Calculated properties

[MS-B86bl] IrO₈RuSr₄ (Cmmm): calculated energy band gap = 0.00 eV
[HISS] PdNb2Te6 (C2/m): calculated energy band gap = 0.00 eV
[HSEsol] Au₆Cu₅(001) surface (Immm), thickness t = 11.8 Å: calculated energy band gap = 0.00 eV
[HSE06] MoNb₆(100) surface (C2/m), thickness t = 5.1 Å: calculated energy band gap = 0.00 eV